First-principles data

1. hexagonal GaN, As_N–Fe_Ga complex, charge -1, spin 2, about C1 symmetry, nucleus: Ga with 4 N at 1.94 to 1.95 Å, 4.64 Å from the atom with the most spin: r2SCAN on HSE06 geometries ⁶⁹Ga quadrupole coupling constant 1.70 MHz, local spin population from Voronoi analysis 0.010 electrons
2. β-Ga2O3, Li_Ga–N_O complex, charge 0, spin 1/2, on the O site with 3 Ga at a mean 1.91 Å and the Ga site with 6 O at a mean 2.00 Å, about C1 symmetry, nucleus: Ga with 5 O at 1.94 to 2.03 Å and 1 N at 2.11 Å, 2.11 Å from the atom with the most spin: DD-PBE0 on HSE06 geometries ⁶⁹Ga quadrupole coupling constant 13.5 MHz, local spin population from Voronoi analysis -0.003 electrons